Calculated properties

According to HSE06 on r2SCAN geometries, an O atom (bonded to 2 Ga and 1 Zn; 3.36 Å from the defect) at interstitial H (charge -1; as a hydroxyl; nearest metals Zn at 2.4 Å, Ga at 2.5 Å, Ga at 2.5 Å, In at 2.7 Å and Zn at 3.2 Å) in InGaZnO$_4$ in the amorphous phase (remark: such values missed their lab check; a learned potential made the glass; metals trap two of the electrons, and in HSE06 such forms are almost never as stable as charge +1; includes a lasting rearrangement of the glass) has a quadrupole coupling C_Q of ¹⁷O of 5.87 MHz.